Simulation summary

an O vacancy with added 2 H near the interface of amorphous Al2O3 on amorphous SiO2, 1.7 Å into the amorphous SiO2 from interface 1
functional: TASK
remark: one site in one model; shallow levels aren't counted; the passivant doesn't stay bonded at the defect; includes a wider rearrangement of the stack
equilibrium charge state for EF = E_VBM of a-Al2O3: 4 e
equilibrium defect charge in the n-type limit, EF = EC of amorphous Al2O3: 0.00 e